First-principles data

* clean Mo(110), S atom (bonded to 4 Mo of the surface) of reacted COS (split into CO (on Mo) and S (on Mo)), 0.89 nm⁻² coverage: r²SCAN ΔSCF on r²SCAN+rVV10 geometries (remark: its lab check passed, but had no case like this; other products may be lower) core-level S 2p3/2 binding energy (from the Fermi level, calibrated to one measured line) 161.61 eV
* Ru(0001), with a quarter layer of O in hcp hollows (2×2), S atom (bonded to 2 H, and to Ru of the surface) of intact adsorbed H2S, coverage 0.99 per nm²: RPBE ΔSCF on r²SCAN+rVV10 geometries core-level S 2p3/2 binding energy (from the Fermi level, calibrated to one measured line) 163.76 eV
* clean RuAl(110) surface, S atom (bonded to 2 Ru and Al of the surface) of adsorbed atomic S, 1.00 nm⁻² coverage: RPBE ΔSCF on r²SCAN+rVV10 geometries (remark: its lab check passed, but had no case like this) core-level S 2p3/2 binding energy (from the Fermi level, calibrated to one measured line) 161.39 eV